P adatom defect in free-standing monolayer WS2 (2H phase) by rev-vdW-DF2 (remark: the same atoms are lower as another defect; such values missed their lab check) → (+1/0) level relative to the valence band maximum 0.13 eV, donor ionization energy (+1/0) 1.74 eV, absolute (+1/0) transition level (vacuum level = 0) -5.80 eV, acceptor ionization energy (0/−1) 1.53 eV, (0/−1) level's depth below the conduction band minimum 0.34 eV, absolute (0/-1) transition level (vacuum level = 0) -4.40 eV
Hf-site Re in free-standing 1T-HfS2 single layer by dielectric-dependent range-separated hybrid r2SCAN (remark: such values missed their lab check) → (+1/0) level relative to the valence band maximum 0.46 eV, donor ionization energy (+1/0) 2.59 eV, absolute (+1/0) transition level (vacuum level = 0) -7.03 eV, acceptor ionization energy (0/−1) 2.33 eV, (0/−1) level's depth below the conduction band minimum 0.72 eV, absolute (0/-1) transition level (vacuum level = 0) -5.16 eV
InGaZnO4 [P2/m], Au_Ga defect, with its cations ordered, net spin 0 μB at charge 0 and 1 μB at charge -1 by DD-r2SCAN → acceptor ionization energy (0/−1) 2.94 eV, (0/−1) level's depth below the conduction band minimum 1.14 eV
diamond-cubic Ge, Y_Ge defect by DD-RSH-CAM (remark: an unsure finite-size correction; not converged with the cell's size; spin-orbit coupling matters here, and is left out; may be too deep; this method missed its lab check) → acceptor ionization energy (0/−1) 0.04 eV, (0/−1) level's depth below the conduction band minimum 0.67 eV